When an ordered monolayer of the alkene C8H8 (Ge-H* + R-CH=CH2 → Ge-CH2CH2R*, R = phenyl) on H-terminated Ge(111) (one H per surface Ge atom) is calculated with BEEF-vdW on rev-vdW-DF2 geometries (remark: not checked against measurements; a small difference, which magnifies errors), the differential reaction energy per molecule from 3.61 to 4.81 molecules/nm² (negative = favorable) is 0.1 eV.